Simulation summary

## RhPt4Al5 in P4/m
DFT-PBEsol results
bulk elastic modulus: 194 GPa